First-principles data

Formula  Space group  Method  Average DOS within approximately ±0.2 eV of the Fermi level [states/eV per atom]  Mean carrier speed at the Fermi energy [10⁵ m/s]  Spin polarization P close to the Fermi level [%]  Largest local magnetic moment (spin contribution) [μ_B]
Mn2FeSn  No. 216  rMS-RPBEl  1.019  2.568  -45.87  3.468